With DD-PBE0 on HSE06 geometries, we obtain for a pair made of a Sc substitutional on Zr and a H interstitial defect in monoclinic zirconia (P2_1/c) (charge -1, spin 1/2, about C1 symmetry, nucleus: Zr with 7 O at 2.04 to 2.29 Å, 3.39 Å from the atom with the most spin) (remark: not checked against measurements; this charge is never the stable one) a ⁹¹Zr nuclear quadrupole coupling constant (NQCC) of -20.8 MHz.